Calculated properties

Compound  Theory  Remark  Result
tetragonal TmOI(001) covered by half-Heusler YNiSb(100)  r2SCAN+rVV10 with HSE06 band edges  4f levels left out  valence offset (film less substrate) 3.34 eV; conduction offset (film less substrate) -0.272 eV
tetragonal CuAl$_2$(101) deposited on tetragonal MgF$_2$(100)  r2SCAN+rVV10  this method failed a lab check: work of separation  work of separation 0.433 J/m²
Cmcm AgCuS(010) on Fd-3m C(100)  r2SCAN+rVV10 with HSE06 band edges  -  valence offset (film less substrate) 0.467 eV; conduction offset (film less substrate) -3.71 eV
cubic GaP(110) deposited on orthorhombic BaSiO$_3$(001)  r2SCAN+rVV10  -  work of separation 0.823 J/m²; shortest distance across 2.02 Å; interface dipole 2.67 eV